First-principles data

Within HSE, a sheet of 1T-HfS2 (P-3m1) (5 layers) is found to have an ionization potential of 6.8 eV.

RuGeS (Pmn2$_1$, orthorhombic) was studied in r²SCAN, where its calculated widest DOS gap near the Fermi level E$_F$ equals 0.790 eV and its calculated HOMO-LUMO gap equals 0.790 eV.

The (110) surface of rock-salt NaBr (Fm-3m) (12.5 Å film) was studied in r²SCAN, where its ionization potential equals 6.3 eV.

Within GGA-PBE, InGaPSb (P3m1, trigonal) is found to have a density of states N(E) averaged over approximately E$_F$ ± 0.2 eV of 0.164 states/eV per atom and a Fermi velocity averaged over the Fermi surface of 3.603 10⁵ m/s.

HfZr$_3$Sn$_4$S$_{16}$ (P2/m, monoclinic) was studied in GGA-PBEsol, where its formation energy equals -0.9 eV per atom.

A neutral Ga-on-In antisite defect ($\mathrm{Ga_{In}}$) in InGaS$_2$ (P$\bar{3}$m1, trigonal) (32-atom supercell at +0.75% (0001) epitaxial strain) was studied in LDA, where its calculated widest DOS gap near the Fermi level E$_F$ equals 0.745 eV and its calculated HOMO-LUMO gap equals 0.745 eV.

Zr substituting for Ti ($\mathrm{Zr_{Ti}}$) in TiTaMo$_6$ (P4/mmm, tetragonal) (1/4 substitution) was studied in MS2, where its density of states N(E) averaged over approximately E$_F$ ± 0.4 eV equals 0.629 states/eV per atom.

Within AM05, Li$_2$AgBi (F$\bar{4}$3m, cubic) is found to have a calculated band gap of 0.0 eV.

Within GGA-PBE, zinc tin trioxide (C2/m, monoclinic) is found to have an average volume per atom of 13 Å³ per atom.

Ta2NbC3 (P-3m1) was studied in PET-OMAD-S (machine-learned potential), where its K$_0$ equals 296 GPa.

Within rev-vdW-DF2, a sheet of 3R-WS2 (R3m) (5 layers) is found to have a calculated minimum direct energy gap of 1.592 eV. Measurements on bulk WS2 (3R, R3m) find a smallest direct gap of 2.06 eV (77 K, A exciton transition energy, exciton binding not added).

Within MACE-MPA-0 (machine-learned potential), a neutral vacant Hf site ($\mathrm{Va_{Hf}}$) in Hf$_2$CSn MAX phase (32 atoms per supercell, pure elements as reference) is found to have a defect formation energy of 4.0 eV.

An isolated sheet of Mo$_2$Te$_3$S (Cm, monoclinic) (2 ML) was studied in HSE06@PBE, where its calculated minimum direct energy gap equals 1.239 eV.

Within GGA-PBE, the (010) surface of HfTiSi4 (Amm2) (5.4 Å film) is found to have an electron work function of 4.5 eV.

Within PBE0@PBE, B substituting for Si ($\mathrm{B_{Si}}$) in α-cristobalite silicon dioxide (1/8 substitution) is found to have a calculated widest DOS gap near the Fermi level E$_F$ of 6.348 eV, a calculated HOMO-LUMO gap of 1.696 eV, a net μ$_{spin}$ per cell of 1 Bohr magnetons and a maximum spin magnetic moment on a single atom of 0.143 Bohr magnetons. Measurements on undoped SiO2 (quartz, P3121) find a band gap of 9.0 eV (approximate).

The (10-10) surface of Ti2CN (R-3m) (5.2 Å film) was studied in LDA, where its electron work function equals 4.1 eV.